| compound | case | theory | remark | result |
|---|---|---|---|---|
| non-crystalline In-Zn oxide of metal composition In:Zn = 1:5 | O atom (bonded to 1 In and 3 Zn; 3.43 Å from the defect) at interstitial H (charge -1; as H on metal; nearest metals Zn at 1.6 Å, Zn at 1.7 Å, Zn at 2.7 Å, Zn at 2.8 Å and In at 2.8 Å) | LAK on r2SCAN geometries | such values missed their lab check; a learned potential made the glass; usually not the lowest form at this charge | C_Q (e²qQ/h) of ¹⁷O 2.88 MHz |
| amorphous In-Ga-Zn oxide (In:Ga:Zn = 2:3:1) | O atom (bonded to 3 Ga; 3.64 Å from the defect) at interstitial H (charge +1; as a hydroxyl; nearest metals Ga at 2.4 Å, In at 2.4 Å, Zn at 2.5 Å, Ga at 2.6 Å and Ga at 2.9 Å) | LAK on r2SCAN geometries | such values missed their lab check; a learned potential made the glass | C_Q (e²qQ/h) of ¹⁷O 4.30 MHz |
| non-crystalline In-Zn oxide of metal composition In:Zn = 1:3 | O atom (bonded to 1 In and 3 Zn; 3.63 Å from the defect) at interstitial H (charge -1; as H on metal; nearest metals Zn at 1.6 Å, Zn at 1.9 Å, In at 2.7 Å, Zn at 2.9 Å and Zn at 2.9 Å) | HSE06 on r2SCAN geometries | such values missed their lab check; a learned potential made the glass; usually not the lowest form at this charge; includes a lasting rearrangement of the glass | C_Q (e²qQ/h) of ¹⁷O 3.60 MHz |
| InGaZnO4 quenched into the amorphous state at 3 K ps⁻¹ | O atom (bonded to 1 In, 1 Ga and 1 Zn; 2.66 Å from the defect) at interstitial H (charge -1; as a hydroxyl; nearest metals Zn at 2.4 Å, Ga at 2.5 Å, In at 2.6 Å, In at 2.7 Å and Zn at 3.0 Å) | LAK on r2SCAN geometries | such values missed their lab check; a learned potential made the glass; it may ionize in a larger cell; metals trap two of the electrons, and in HSE06 such forms are almost never as stable as charge +1; includes a lasting rearrangement of the glass | C_Q (e²qQ/h) of ¹⁷O 2.25 MHz |
| non-crystalline In-Zn oxide of metal composition In:Zn = 2:1 | O atom (bonded to 1 In and 2 Zn; 3.04 Å from the defect) at interstitial H (charge -1; as H on metal; nearest metals Zn at 1.7 Å, In at 2.0 Å, Zn at 2.7 Å, In at 2.8 Å and In at 3.2 Å) | LAK on r2SCAN geometries | such values missed their lab check; a learned potential made the glass; usually not the lowest form at this charge | C_Q (e²qQ/h) of ¹⁷O -4.60 MHz |
| In-Ga-Zn oxide (amorphous, 2:1:1 metal atomic ratio) | O atom (bonded to 3 In and 1 Ga; 2.61 Å from the defect) at interstitial H (charge -1; as H on metal; nearest metals In at 1.8 Å, In at 1.9 Å, Ga at 2.8 Å, In at 3.4 Å and Ga at 3.5 Å) | r2SCAN | such values missed their lab check; a learned potential made the glass; usually not the lowest form at this charge; the sign means little, as η is near 1 | C_Q (e²qQ/h) of ¹⁷O 1.69 MHz; quadrupolar asymmetry 0.91 |
| a-Ga2O3 | O atom (bonded to 3 Ga; 3.22 Å from the defect) at an O vacancy holding one H (charge -1; as H on metal; the missing O was bonded to 3 Ga; nearest metals Ga at 1.6 Å, Ga at 1.6 Å, Ga at 2.1 Å, Ga at 3.3 Å and Ga at 3.4 Å) | LAK on r2SCAN geometries | such values missed their lab check; a learned potential made the glass; metals trap two of the electrons, and in HSE06 such forms are almost never as stable as charge +1 | C_Q (e²qQ/h) of ¹⁷O 5.07 MHz |
| In-Ga-Zn oxide (amorphous, 1:3:2 metal atomic ratio) | O atom (bonded to 2 In, 1 Ga and 1 Zn at 1.87 to 2.24 Å), quenched sample no. 2, free of defects | r2SCAN with semicore states | such values missed their lab check; a learned potential made the glass | C_Q (e²qQ/h) of ¹⁷O -2.57 MHz |
| In-Ga-Zn oxide (amorphous, 3:1:1 metal atomic ratio) | O atom (bonded to 2 In, 1 Ga and 1 Zn; 3.92 Å from the defect) at interstitial H (charge +1; as a hydroxyl; nearest metals In at 2.6 Å, In at 2.6 Å, In at 3.0 Å, Ga at 3.2 Å and In at 3.8 Å) | r2SCAN | such values missed their lab check; a learned potential made the glass | C_Q (e²qQ/h) of ¹⁷O 1.85 MHz; quadrupolar asymmetry 0.73 |
| amorphous In-Ga oxide (In:Ga = 2:1) | O atom (bonded to 2 In and 2 Ga at 1.89 to 2.23 Å), defect-free, quenched sample 2 | r2SCAN | such values missed their lab check; a learned potential made the glass | C_Q (e²qQ/h) of ¹⁷O -1.56 MHz; quadrupolar asymmetry 0.63 |
| non-crystalline In-Ga oxide of metal composition In:Ga = 3:1 | O atom (bonded to 1 In and 2 Ga; 2.80 Å from the defect) at interstitial H (charge -1; as H on metal; nearest metals In at 1.8 Å, In at 2.0 Å, Ga at 2.8 Å, In at 3.0 Å and Ga at 3.1 Å) | LAK on r2SCAN geometries | such values missed their lab check; a learned potential made the glass; usually not the lowest form at this charge | C_Q (e²qQ/h) of ¹⁷O 5.33 MHz |
| In-Ga-Zn oxide (amorphous, 10:1:1 metal atomic ratio) | O atom (bonded to 4 In; 2.99 Å from the defect) at an O vacancy holding one H (charge -1; as H on metal; the missing O was bonded to 3 In; nearest metals In at 2.1 Å, In at 2.2 Å, In at 2.4 Å, Ga at 2.9 Å and In at 3.5 Å) | LAK on r2SCAN geometries | such values missed their lab check; a learned potential made the glass; it may ionize in a larger cell; metals trap two of the electrons, and in HSE06 such forms are almost never as stable as charge +1; includes a lasting rearrangement of the glass | C_Q (e²qQ/h) of ¹⁷O 1.12 MHz |